Computed values

r2SCAN+rVV10 run on Zn2Sn2SbP3 (C2) finished: lattice thermal conductivity in its best direction at 300 K by the Boltzmann equation in r2SCAN = 20.07 W/(m K)
r²SCAN run on chalcopyrite lithium aluminum telluride finished: lattice thermal conductivity in its best direction at 300 K by the Boltzmann equation in r2SCAN = 8.59 W/(m K)
r²SCAN run on B3 zinc(II) oxide finished: lattice thermal conductivity in its best direction at 300 K by the Boltzmann equation in r2SCAN = 52.96 W/(m K)
r²SCAN run on CdBeS2 (I-42d) finished: lattice thermal conductivity in its best direction at 300 K by the Boltzmann equation in r2SCAN = 9.90 W/(m K)
r²SCAN run on FeSi-type ruthenium monosilicide (P213) finished: lattice thermal conductivity in its best direction at 300 K by the Boltzmann equation in r2SCAN = 15.94 W/(m K), rise in the lattice thermal conductivity in r2SCAN at 300 K with one isotope of each element = 4.16 %
r²SCAN run on SrNb4O10 (P1) finished: lattice thermal conductivity in its best direction at 300 K by the Boltzmann equation in r2SCAN = 4.17 W/(m K)
r²SCAN run on PrSmTe3 (Pnma) finished: lattice thermal conductivity in its best direction at 300 K by the Boltzmann equation in r2SCAN = 2.28 W/(m K)
r²SCAN run on RaTa2O6 (Cmcm) finished: lattice thermal conductivity in its best direction at 300 K by the Boltzmann equation in r2SCAN = 4.78 W/(m K)
r2SCAN+rVV10 run on chalcopyrite BeSnAs2 finished: lattice thermal conductivity in its best direction at 300 K by the Boltzmann equation in r2SCAN = 26.31 W/(m K)
r2SCAN+rVV10 run on Ag2BeSnSe4 (I-42m) finished: lattice thermal conductivity in its best direction at 300 K by the Boltzmann equation in r2SCAN = 1.05 W/(m K)
r²SCAN run on zinc peroxide (Pa-3) finished: lattice thermal conductivity in its best direction at 300 K by the Boltzmann equation in r2SCAN = 12.86 W/(m K), rise in the lattice thermal conductivity in r2SCAN at 300 K with one isotope of each element = 2.25 %
r²SCAN run on defect chalcopyrite zinc thiogallate (I-4) finished: lattice thermal conductivity in its best direction at 300 K by the Boltzmann equation in r2SCAN = 18.24 W/(m K)
r²SCAN run on CdBeSe2 (Pna21) finished: lattice thermal conductivity in its best direction at 300 K by the Boltzmann equation in r2SCAN = 7.13 W/(m K)
r2SCAN+rVV10 run on Ga4GeAs2Te (I-42m) finished: lattice thermal conductivity in its best direction at 300 K by the Boltzmann equation in r2SCAN = 17.41 W/(m K)
r2SCAN+rVV10 run on RbAuS3 (C2/c) finished: lattice thermal conductivity in its best direction at 300 K by the Boltzmann equation in r2SCAN = 0.99 W/(m K)
r2SCAN+rVV10 run on BaMg5As4 (P-3m1) finished: lattice thermal conductivity in its best direction at 300 K by the Boltzmann equation in r2SCAN = 1.73 W/(m K)
r²SCAN run on Ho2C2Te (C2/c), temperature: 300, grain: 1 (remark: without scattering by electrons; metallic, and in good metals electrons carry most of the heat; the lattice part leaves out scattering by electrons, so may be too high) finished: lattice thermal conductivity in its best direction at 300 K by the Boltzmann equation in r2SCAN = 2.75 W/(m K), mean lattice thermal conductivity with one isotope of each element at 300 K by the Boltzmann equation in r2SCAN = 2.23 W/(m K), lattice thermal conductivity along a at 300 K by the Boltzmann equation in r2SCAN = 2.52 W/(m K), lattice thermal conductivity along b at 300 K by the Boltzmann equation in r2SCAN = 1.80 W/(m K), lattice thermal conductivity along c at 300 K by the Boltzmann equation in r2SCAN = 2.18 W/(m K)
r2SCAN+rVV10 run on Ca2MgAs2 (Cmc21) finished: lattice thermal conductivity in its best direction at 300 K by the Boltzmann equation in r2SCAN = 4.01 W/(m K)
r2SCAN+rVV10 run on Ga2BiP (I-42d) finished: lattice thermal conductivity in its best direction at 300 K by the Boltzmann equation in r2SCAN = 13.10 W/(m K), rise in the lattice thermal conductivity in r2SCAN with dispersion forces at 300 K with one isotope of each element = 1.22 %
r²SCAN run on Li2SiS3 (Cmc21) finished: lattice thermal conductivity in its best direction at 300 K by the Boltzmann equation in r2SCAN = 7.41 W/(m K)
r²SCAN run on Nd3NSe3 (Pnma) finished: lattice thermal conductivity in its best direction at 300 K by the Boltzmann equation in r2SCAN = 3.02 W/(m K)
r²SCAN run on actinium oxychloride (P4/nmm) finished: lattice thermal conductivity in its best direction at 300 K by the Boltzmann equation in r2SCAN = 7.14 W/(m K)
r²SCAN run on BiIrS (P213) finished: lattice thermal conductivity in its best direction at 300 K by the Boltzmann equation in r2SCAN = 16.03 W/(m K)
r2SCAN+rVV10 run on CuGa2AsSe2 (I-4m2) finished: lattice thermal conductivity in its best direction at 300 K by the Boltzmann equation in r2SCAN = 11.76 W/(m K)